Within r²SCAN+rVV10, ordered Rb0.5Li0.5MnBi (P4/nmm) is found to have a net magnetic moment of 0.00 μB/atom.

Sc2OsTl (Fm-3m) was studied in r2SCAN, where its net magnetic moment equals 0.00 μB/atom.

Within PBE, BaIrSi (P4/nmm) is found to have a net magnetic moment of 0.00 μB/atom.

Within PBE, LaAu2 (P6/mmm) is found to have a net magnetic moment of 0.00 μB/atom.

Within r2SCAN, PtCu3Zn4 (I4/mmm) is found to have a net magnetic moment of 0.00 μB/atom.

Within r²SCAN0, orthorhombic BaCl2 (Pnma) is found to have a net magnetic moment of 0.00 μB/atom.

Li2ZrV2O5 (P-1) was studied in r2SCAN, where its net magnetic moment equals 0.00 μB/atom.

LuBiF6 (P-6) was studied in HSE06, where its net magnetic moment equals 0.00 μB/atom.

Within r²SCANh, ilmenite-type sodium metabismuthate is found to have a net magnetic moment of 0.00 μB/atom.

Cs2TlCuF6 (Fm-3m) was studied in HSE06, where its net magnetic moment equals 0.00 μB/atom.

Ta2S3 (Pm) was studied in r²SCAN+rVV10 (remark: the magnetic order is undecided), where its net magnetic moment equals 0.02 μB/atom.

PtRh2O4 (P2_1/c) was studied in r2SCAN, where its net magnetic moment equals 0.00 μB/atom.

ordered LiBa0.5Sr0.5N (P-4m2) was studied in r2SCAN, where its net magnetic moment equals 0.00 μB/atom.

Pb4PrTe5 (R-3m) was studied in r2SCAN (remark: 4f moments left out), where its net magnetic moment equals 0.00 μB/atom.

Within r2SCAN, BaLa4ON4 (Imm2) is found to have a net magnetic moment of 0.00 μB/atom.

Within HSE06+D3, Ba3Sc2O5Br2 (I4/mmm) is found to have a net magnetic moment of 0.00 μB/atom.

BaMn4Sn2 (P42/mnm) was studied in r2SCAN, where its net magnetic moment equals 0.00 μB/atom.

Within r2SCAN, Gd2Ni3B3C2 (P4/nmm) (remark: the magnetic order is undecided) is found to have a net magnetic moment of 1.44 μB/atom.

RhZrNb2S6 (P6_322) was studied in r2SCAN, where its net magnetic moment equals 0.00 μB/atom.

Within r²SCAN+U, Cs3NiF6 (C2/m) (remark: the magnetic order is undecided) is found to have a net magnetic moment of 0.10 μB/atom.

Within r²SCAN+U, CoScF6 (P-1) is found to have a net magnetic moment of 0.00 μB/atom.

Within PBE, YSbO2S (P2/c) is found to have a net magnetic moment of 0.00 μB/atom.

Within r2SCAN, Cu3HgF8 (C2/m) is found to have a net magnetic moment of 0.00 μB/atom.

Zr2Cu (I4/mcm) was studied in r2SCAN, where its net magnetic moment equals 0.00 μB/atom.

BiCuCr2O6 (P1) was studied in r2SCAN, where its net magnetic moment equals 0.40 μB/atom.

K2BaSnS4 (I-42m) was studied in r²SCAN+rVV10, where its net magnetic moment equals 0.00 μB/atom.

manganous acid (C2/m) was studied in r²SCAN+U, where its net magnetic moment equals 0.00 μB/atom.

Ba2ScOsO6 (Fm-3m) was studied in PBE, where its net magnetic moment equals 0.00 μB/atom.

MnReCl6 (R3) was studied in r²SCAN+U, where its net magnetic moment equals 0.25 μB/atom.

Cs2NaRuCl6 (P-3m1) was studied in r2SCAN, where its net magnetic moment equals 0.10 μB/atom.

KCdSb (Pnma) was studied in PBE, where its net magnetic moment equals 0.00 μB/atom.

Within r2SCAN, Cs18Cu5O6Te6 (P1) (remark: the magnetic order is undecided) is found to have a net magnetic moment of 0.03 μB/atom.